Crystal; Case; Method; Remark; Hirshfeld charge of the Bi atom (in the top atomic layer) [e]
H-terminated Si(001)-(2×1) under −3.0% biaxial strain; neutral Bi atom on Si's site, 2.22 nm² cell; r2SCAN+rVV10; the dopant has lost some of that site's bonds; 0.16